DFT results

crystal & symmetry & system & functional & remark & result \\
\hline
one Cu adatom on 6% biaxially tensile-strained free-standing monolayer 1H-MoS$_{2}$ with two S vacancies, one on each face, as near as they can be & - & - & RPBE on r2SCAN+rVV10 geometries & the same calculation in r2SCAN+rVV10 missed its lab check & binding energy (at its deepest site, against the free atom, positive if bound) 2.67 eV; energy relative to the free atom (at the transition state for passing through) -2.25 eV; energy relative to an adatom on the pristine sheet (at its deepest site) -1.30 eV; energy relative to an adatom on the pristine sheet (at the transition state for passing through) -0.89 eV \\
an isolated pair of neutral Mn and I atoms & - & lowest electronic state found, head-on collision, by centre-of-mass energy & scalar-relativistic LDA & not checked against measurements & distance of closest approach (at 1 eV) 1.841 Å; distance of closest approach (at 3 eV) 1.762 Å; distance of closest approach (at 10 eV) 1.601 Å; distance of closest approach (at 30 eV) 1.388 Å; distance of closest approach (at 100 eV) 1.110 Å; distance of closest approach (at 300 eV) 0.863 Å \\
N impurity in the Σ5 (001) twist GB of fcc Ir & - & 1 solute atom per 0.74 nm² & DFT-r2SCAN & not checked against measurements & free-surface segregation energy from an interstitial site in bulk Ir (negative if bound) (solute left where the cleavage finds it) -2.96 eV \\
a 3-atom In cluster on hydroxylated α-Al2O3(0001), with 15.3 bridging OH per nm² & - & unreacted with the surface & r2SCAN+rVV10 & this method missed its lab check & energy of the heaped or upright form less the flat-lying form 0.07 eV \\
amorphous SiO2 with 4.1 OH per nm² & - & band of the O-H stretch of hydrogen-bonded OH bonded to Si (the higher in wavenumber of 2 such; 2 modes per cell) at the reacting site after the step O-H* + SiMe3Cl → O-SiMe3* + HCl, 1.5 nm² cell & rev-vdW-DF2 & not checked against measurements; one small patch, and a learned potential made the glass; the product may have lower forms & infrared intensity (per cell, field normal to the surface) 24 km/mol \\
low-density non-crystalline InGaZnO$_{4}$ (mass density 5.53 g/cm³) & - & In atom (bonded to 5 O; to 6 O without the defect; 2.96 Å from the defect) at an O vacancy holding two H (charge 0; as two H on metals; the missing O was bonded to 2 In, 1 Ga and 1 Zn; nearest metals Ga at 1.7 Å, Zn at 2.1 Å, In at 2.5 Å, In at 2.8 Å and Ga at 2.9 Å) & DFT-r2SCAN & such values missed their lab check, which had only other elements; a learned potential made the glass & quadrupole coupling C_Q of ¹¹⁵In -155 MHz; field-gradient asymmetry η 0.51 \\
bixbyite In2O3 & Ia-3 & Ga on In's site, charge +1, spin 1/2, on the In site with 6 O at a mean 2.18 Å, about C1 symmetry, nucleus: In with 6 O at 2.11 to 2.26 Å, 4.81 Å from the atom with the most spin & DFT-HSE06 & - & quadrupole coupling eQVzz/h of ¹¹⁵In -166 MHz; field-gradient asymmetry η 0.11; net spin on the atom (in its Voronoi cell) 0.000 electrons; net s spin on the atom (in its PAW sphere) -0.002 electrons; net d spin on the atom (in its PAW sphere) 0.002 electrons \\
anatase TiO$_{2}$ supercell of 8 formula units with 1 V substituting for Ti and 1 N for O & - & lowest in energy of the configurations sampled, Cm structure relaxed to zero stress, undistorted anatase axes a ≤ b & DFT (LDA) & not checked against measurements & lattice constant a 3.722 Å; lattice constant b 3.786 Å; lattice constant c 9.350 Å; volume per formula unit 32.94 Å³; largest deviation of a cell angle from 90° 0.4 degrees \\
hydroxylated m-HfO$_{2}$(-111) with terminal and bridging OH coverages of 2.3 and 2.3 nm⁻² & - & C atom (in C8H13HfO; bonded to H, 2 C and Hf; one of 4 alike) of the adsorbed product of the step O-H* + Hf(MeCp)2Me(OMe) → O-Hf(MeCp)Me(OMe)* + MeCpH, θ = 0.76 nm⁻² & HSE06 ΔSCF on r2SCAN+rVV10 geometries & its lab check passed, but had no case like this; the product may have lower forms & core-level C 1s binding energy (from the vacuum level of the adsorbate-free surface, calibrated to one measured line) 289.66 eV \\
P42/nmc tetragonal Hf$_{0.5}$Zr$_{0.5}$O$_{2}$ containing 6.25% cerium on the metal sites & - & Hf$_{15}$Zr$_{15}$Ce$_{2}$O$_{64}$ SQS supercell, one configuration, matched to the polar phase's (111) plane at +3% biaxial strain, own lowest-energy orientation & DFT-r2SCAN & the same calculation in r2SCAN+rVV10 missed its lab check; the tetragonal cell is distorted, and is tetragonal only on average & energy relative to the polar Pca21 film 0.9 meV per formula unit \\
bare Ru(0001) & - & reaction Hf(NMe2)4 → Hf(NMe2)3* + NMe2* (Hf(NMe2)4 = tetrakis(dimethylamido)hafnium) at a full inhibitor layer of butanal (bound by butanal → C4H7O* + ½ H2; 3.8 per nm²), less one molecule per cell,, 1.57 nm² cell & r2SCAN+rVV10 & not checked against measurements; the inhibitors move aside, over an unknown barrier & reaction energy (from the separated reactants to the adsorbed products) -1.33 eV \\
C on Si's site near the interface of nitrided SiO2 on 4H-SiC(11-20) & - & 3.7 Å into the 4H-SiC from interface 2, at a site bonded to 4 C & TASK & one site in one model; shallow levels aren't counted & stable charge with the Fermi level at the VBM of 4H-SiC 0.00 e; stable charge with the Fermi level at the CBM of 4H-SiC -1 e \\
amorphous indium-gallium oxide (1:1 In:Ga) & - & O atom (neighbours Ga at 1.88 Å (which has 4 O), In at 2.05 Å (5 O), In at 2.23 Å (6 O); 2.46 Å from the defect) at an O vacancy (charge +1; the missing O was bonded to 1 In and 2 Ga; nearest metals Ga at 1.7 Å, Ga at 2.0 Å, In at 2.3 Å, In at 3.5 Å and In at 3.5 Å) & HSE06 on r2SCAN geometries & a learned potential made the glass; this form is never the stable one in HSE06 & net s spin on the atom (in its PAW sphere) 0.007 electrons; net p spin on the atom (in its PAW sphere) 0.050 electrons \\
the reaction CHNH2* → NH2* + CH* on Si-terminated hexagonal MoSi2(10-11) & - & - & rev-vdW-DF2 & not checked against measurements & reaction energy (each species adsorbed separately) -1.11 eV \\
Si(100)-(2×1) surface with every surface dimer terminated by one H per atom & - & etch step (*Si)2(*SiH)SiH + H2(g) → (*Si)2SiH2 + *SiH2 (H2 breaking the Si-Si dimer bond), 1.18 nm² supercell & r2SCAN+rVV10 & - & length of the new Si-H bond in the product (shorter of two) 1.49 Å; length of the new Si-H bond in the product (longer of two) 1.49 Å \\
the gas-phase dissociation Mo(C2H4)(CO)2 → Mo(C2H4)(CO) + CO & - & - & B2GP-PLYP-D3(BJ)//ωB97X-D3(BJ) & not checked against measurements; a ground state's spin is unsure & bond dissociation energy at 0 K 2.58 eV \\
vacancy-containing SrTiO$_{3}$ perovskite (1 Sr-site and 1 O-site vacancy in 8 formula units) & - & lowest-energy configuration found, zero stress & DFT (LDA) & not checked against measurements & energy relative to 0.875 perovskite SrTiO3 + 0.125 rutile TiO2 304.2 meV per formula unit \\
gas-phase dissociation CoCl2(NMe3) → CoCl(NMe3) + Cl & - & - & r2SCAN-D4//ωB97X-D3(BJ) & not checked against measurements & bond dissociation energy at 0 K 3.78 eV \\
gallium(III) arsenide & - & C interstitial, charge 0, spin 1, about Cs symmetry, nucleus: Ga with 1 C at 1.97 Å and 3 As at 2.43 to 2.54 Å, 1.97 Å from the atom with the most spin, the lower in isotropic coupling's size of 2 such & r2SCAN on HSE06 geometries & the isotropic part lacks core polarization; in a test radical the isotropic part was over 25% off the all-electron value & isotropic ⁶⁹Ga hyperfine coupling a 88.0 MHz; axial ⁶⁹Ga hyperfine coupling b (A∥ = a + 2b) 3.62 MHz \\
gas-phase dissociation Sb(OEt)2⁺ → Sb(OEt) + OEt⁺ (rearranged) & - & - & ωB97M-V//ωB97X-D3(BJ) & not checked against measurements & dissociation energy at 0 K 2.26 eV \\
atomic I adsorbed on Si-terminated IrSi(011) (axes b < a < c) & - & - & rev-vdW-DF2 & this method missed its lab check & adsorption energy (negative if bound) -2.56 eV; formation energy (against HI(g) and H2(g)) -1.43 eV \\
aluminum & Fm-3m, cubic & surface step with line direction [010] on the (100) plane, non-reconstructed, one atomic layer in height & DFT-PBEsol & the same calculation in r2SCAN+rVV10 missed its lab check; not converged with the slab's thickness or the k-mesh & ratio of step energies (this one's per length to that of the step along [011]) 1.37; step formation energy per length (extrapolated to an isolated step from terraces 6.0 to 14.1 Å wide) 62.0 meV/Å \\
aqueous acid–base equilibrium [W(OH)4(H2O)2] ⇌ H⁺ + [W(OH)5(H2O)]⁻ & - & - & ωB97M-V/SMD//B3LYP-D4 with no outer waters and a literature proton hydration energy & this method missed its lab check; the method's mean absolute error on like measurements is 4.1 log units & pKa at 25 °C 8.1; standard Gibbs energy of reaction at 25 °C 46.0 kJ/mol \\
pristine C54-TiSi$_{2}$(001) & - & tetrakis(dimethylamido)hafnium adsorbed on a full inhibitor layer of butylphosphonic acid (bound by BuPO3H2 → PC4H10O3* + H*; 3.8 per nm²), surface cell area 1.57 nm² & rev-vdW-DF2//r2SCAN+rVV10 & not checked against measurements; the slab has a lower form & molecular adsorption energy (negative if bound) -0.73 eV \\